DFT results

1. SiC (polytype 3C, space group F-43m, dopant Mg, Si-site dopant occupancy 6.25%, concentration 3.0×10²¹ cm⁻³), periodic dopants in charge state q = 0, undoped lattice parameters from r2SCAN, w/o SOC: LAK on r²SCAN geometries (remark: not checked against measurements; its carriers are neither clearly free nor bound; the valence band edge is ill-defined) energy shift on doping of the lowest component of the split valence band maximum in the minority-spin channel -0.370 eV, lowest E_v sublevel spectral weight (minority spin) 49 %, doping-induced valence-band-edge shift ΔE_v for the second-lowest split component (minority spin) 0.725 eV, minority-spin spectral weight of the second-lowest level of the split valence band edge 47 %
2. 3C-SiC (F-43m) with O on 6.25% of the Si sites (3.0×10²¹ cm⁻³), periodic array of neutral dopants, at the undoped r2SCAN lattice, site symmetry mm2, no spin-orbit coupling: r2SCAN (remark: not checked against measurements) doping-induced valence-band-edge shift ΔE_v for the lowest split component (majority spin) -0.248 eV, majority-spin spectral weight of the lowest VBM sublevel 29 %, energy shift on doping of the second-lowest component of the split valence band maximum in the majority-spin channel 0.004 eV, majority-spin spectral weight of the second-lowest level of the split valence band edge 30 %, ΔE of the third-lowest VBM-derived level on doping, majority spin 0.050 eV, SW of the third-lowest valence-band-edge sublevel, majority spin 14 %
3. I-doped InGaZnO4 (R3m, 6.25% of O sites substituted, 3.1×10²¹ cm⁻³), Ga and Zn each in their own layers, supercell of neutral dopants, dopant site with 1 Ga and 3 Zn nearest neighbors, lattice constants from undoped r2SCAN, SOC not included: r2SCAN (remark: not checked against measurements; the structure may be peculiar to so small a cell; its carriers are neither clearly free nor bound; the valence band edge is ill-defined) energy of the lowest VBM-derived level in the doped crystal relative to the undoped VBM -0.525 eV, spectral weight carried by the lowest component of the split valence band maximum 20 %, shift of the second-lowest VBM sublevel (doped − undoped) 0.074 eV, spectral weight w of the second-lowest-lying state split from the VB edge 34 %
4. V-substituted ZnO (P63mc, Zn-site dopant fraction 6.25%, dopant concentration 2.6×10²¹ cm⁻³), periodic dopants in charge state q = 0, undoped lattice parameters from r2SCAN, w/o SOC: HSE06 on r²SCAN geometries (remark: not checked against measurements) doping-induced valence-band-edge shift ΔE_v for the lowest split component (majority spin) -0.646 eV, majority-spin spectral weight of the lowest VBM sublevel 8 %, energy shift on doping of the second-lowest component of the split valence band maximum in the majority-spin channel -0.054 eV, majority-spin spectral weight of the second-lowest level of the split valence band edge 73 %, ΔE of the third-lowest VBM-derived level on doping, majority spin 5.215 eV, SW of the third-lowest valence-band-edge sublevel, majority spin 8 %
5. SiGe (space group F-43m) doped with 7.3×10²⁰ cm⁻³ V occupying 3.12% of the Ge sublattice, ordered alloy, periodically repeated neutral dopants, lattice constants fixed at the undoped r2SCAN values, no SOC: TASK on r²SCAN geometries (remark: not checked against measurements) doping-induced valence-band-edge shift ΔE_v for the lowest split component (majority spin) -0.174 eV, majority-spin spectral weight of the lowest VBM sublevel 84 %, energy shift on doping of the second-lowest component of the split valence band maximum in the majority-spin channel 1.459 eV, majority-spin spectral weight of the second-lowest level of the split valence band edge 11 %
6. MgZnO2 in space group Pmc2₁ with 3.12% Ge substitution on the Mg sublattice, 6.6×10²⁰ cm⁻³, ordered alloy, periodically repeated neutral dopants, lattice constants fixed at the undoped r2SCAN values, no SOC: TASK on r²SCAN geometries (remark: not checked against measurements) energy of the lowest VBM-derived level in the doped crystal relative to the undoped VBM -0.190 eV, spectral weight carried by the lowest component of the split valence band maximum 14 %, shift of the second-lowest VBM sublevel (doped − undoped) 0.008 eV, spectral weight w of the second-lowest-lying state split from the VB edge 69 %, doping-induced shift of the third-lowest level into which the valence band edge splits 0.345 eV, spectral weight of the third-lowest split valence-band-edge level 8 %
7. P6₃mc phase of InN with 2.78% of its indium atoms replaced by carbon (8.9×10²⁰ cm⁻³), q = 0 dopants in a periodic supercell, undoped-host r2SCAN lattice parameters, site symmetry C_s, scalar-relativistic: LAK on r²SCAN geometries (remark: not checked against measurements) energy of the lowest VBM-derived level in the doped crystal relative to the undoped VBM -0.110 eV, spectral weight carried by the lowest component of the split valence band maximum 25 %, shift of the second-lowest VBM sublevel (doped − undoped) 0.025 eV, spectral weight w of the second-lowest-lying state split from the VB edge 42 %
8. SiC (polytype 3C, space group F-43m, dopant O, Si-site dopant occupancy 3.12%, concentration 1.5×10²¹ cm⁻³), periodic impurities in the neutral charge state, lattice vectors from r2SCAN before doping, defect point group C_2v, SOC off: TASK on r²SCAN geometries (remark: not checked against measurements) energy shift on doping of the lowest component of the split valence band maximum in the minority-spin channel -0.069 eV, lowest E_v sublevel spectral weight (minority spin) 31 %, doping-induced valence-band-edge shift ΔE_v for the second-lowest split component (minority spin) 0.049 eV, minority-spin spectral weight of the second-lowest level of the split valence band edge 30 %, doping-induced energy shift of the third-lowest VBM-derived level, minority spin 0.186 eV, spectral weight of the third-lowest split valence-band-edge level in the minority-spin channel 26 %
9. 2H-MoSe2 (P63/mmc) with Ru on 4.17% of the Mo sites (6.7×10²⁰ cm⁻³), bulk layered crystal, periodic array of neutral dopants, at the undoped r2SCAN+rVV10 lattice, site symmetry mm2, no spin-orbit coupling: HSE06 on r²SCAN+rVV10 geometries (remark: not checked against measurements; another form is close in energy, and other methods may prefer it; the valence band edge is ill-defined) energy of the lowest VBM-derived level in the doped crystal relative to the undoped VBM -0.103 eV, spectral weight carried by the lowest component of the split valence band maximum 78 %, shift of the second-lowest VBM sublevel (doped − undoped) 0.191 eV, spectral weight w of the second-lowest-lying state split from the VB edge 18 %
10. Si (Fd-3m) with V on 0.781% of the Si sites (3.9×10²⁰ cm⁻³), periodic array of neutral dopants, at the undoped r2SCAN lattice, no spin-orbit coupling: r2SCAN (remark: not checked against measurements; its carriers are neither clearly free nor bound) energy shift on doping of the lowest component of the split valence band maximum in the minority-spin channel -0.354 eV, lowest E_v sublevel spectral weight (minority spin) 10 %, doping-induced valence-band-edge shift ΔE_v for the second-lowest split component (minority spin) 0.034 eV, minority-spin spectral weight of the second-lowest level of the split valence band edge 87 %
11. Zn2SnO4 (P4122) with Ti on 3.12% of the Zn sites (7.7×10²⁰ cm⁻³), periodic array of neutral dopants, site beside 6 O, at the undoped r2SCAN lattice, no spin-orbit coupling: r2SCAN (remark: not checked against measurements) doping-induced valence-band-edge shift ΔE_v for the lowest split component (majority spin) -0.233 eV, majority-spin spectral weight of the lowest VBM sublevel 7 %, energy shift on doping of the second-lowest component of the split valence band maximum in the majority-spin channel -0.005 eV, majority-spin spectral weight of the second-lowest level of the split valence band edge 82 %
12. SiC (polytype 3C, space group F-43m, dopant Zn, Si-site dopant occupancy 6.25%, concentration 3.0×10²¹ cm⁻³), periodic dopants in charge state q = 0, undoped lattice parameters from r2SCAN, w/o SOC: LAK on r²SCAN geometries (remark: not checked against measurements; its carriers are neither clearly free nor bound; the valence band edge is ill-defined) energy shift on doping of the lowest component of the split valence band maximum in the minority-spin channel -0.415 eV, lowest E_v sublevel spectral weight (minority spin) 46 %, doping-induced valence-band-edge shift ΔE_v for the second-lowest split component (minority spin) 0.765 eV, minority-spin spectral weight of the second-lowest level of the split valence band edge 48 %